DFT results

formula	space group	case	theory	computed band gap E_g [eV]
C8H2Cl4O4	C2/m	-	LDA	3.38
Cd2Hg2ZnSe3S2	Cm	-1% biaxial strain in the (100) plane	AM05	0.21
Cl6KRbZr	I-4	-	RS-DDH+SOC	6.54
Ca4In3Mg	R-3m	-	HSE06	0.00
Ba3Nb2O9Sn	P-3m1	-1% biaxial strain in the (10-10) plane	PBEsol	0.00
H8NC3Cl	P21/c	+2.4% uniaxial strain along [010], other dimensions held	DD-RSH-CAM	9.32
LiN3	R-3m	+2.25% shear strain between [0001] and [1-100]	GW (G0W0 from r2SCAN)	7.07
CCdCsFO3	P-6m2	-	GW (G0W0 from PBE)	3.32